DFT results

With RPBE//r²SCAN+rVV10, we obtain for the etch step (*O)3Sn(OH) + HF(g) + H2O(g) → (*O)3SnF + H2O(g) + H2O(g) (HF replacing OH, with H2O as the proton's relay; Sn in place of the reacting Si atom) on α-cristobalite SiO2(101) surface with 4.9 single silanols/nm² (1.63 nm² surface cell) (remark: not checked against measurements; a lower adsorbed state, with the proton already passed, may exist) a co-adsorption energy of the two reactant molecules (negative if bound) of -0.82 eV.